Computed values

Formula	Space group	Case	Theory	Result
ordered Ta0.5Nb0.5SiSb	P4mm	-	DFT (r2SCAN)	formation energy from the elements -0.39 eV/atom
Gd3I3KNO2	C2/m	-	hybrid DFT (HSE06)	calculated Eg^dir 3.25 eV; calculated band gap with SOC 3.05 eV
Cu2S3Si	Imm2	(010) facet	DFT (r2SCAN)	surface energy per unit area 0.33 J/m²
ThCr2Si2-type As2BaNi2	-	-	DFT (r2SCAN)	mass per unit volume 6.68 g/cm3; energy relative to competing phases -7 meV/atom; cohesive energy per atom 4.16 eV/atom; DOS at the Fermi level 0.70 per eV per atom